Simulation summary

Crystal	Functional	Remark	Result
TiN(100) on top of ScN(100)	r²SCAN+rVV10 with HSE06 band edges	this method failed a lab check: a barrier's change between two metals on one substrate	Ec − EF at the interface -0.184 eV; EF − Ev at the interface 1.11 eV
MoSi2N4/BiClTe vdW heterojunction	r²SCAN+rVV10	-	interlayer binding energy per unit area 14.5 meV/Å²; van der Waals gap 3.55 Å; interface dipole energy -0.113 eV
Zr2Si–Si(111) interface	r²SCAN	-	interfacial energy per unit area (γ_int) 0.839 J/m2
Pt(100)/Sm2O2S(01-11) interface	r²SCAN+rVV10	-	shortest interatomic distance across the interface 2.10 Å; interface dipole potential 1.95 eV